Simulation summary

Crystal	Space group	experiment	Theory	Result
Cu3Hf8YLuCa3SrTe6	I4/mmm, #139	-	PBEsol	calculated density 8.37 g/cm3; formation energy with respect to competing phases 29 meV per atom; density of states at the Fermi level 0.43 per eV per atom
Ti2Fe3Co8Si3	P4/mmm	-	r2SCAN	calculated density 7.40 g/cm3; formation energy with respect to competing phases 45 meV per atom; cohesive energy 5.16 eV per atom; density of states at the Fermi level 0.15 per eV per atom
dirubidium molybdate	Pnma, #62	density 3.831 g/cm³ (II, orthorhombic, Pmcn setting, X-ray powder diffraction)	PBEsol	calculated density 3.84 g/cm3; formation energy with respect to competing phases 7 meV per atom
GaCd5Mg12Se6S12	Cm, #8	-	HSEsol	calculated density 3.42 g/cm3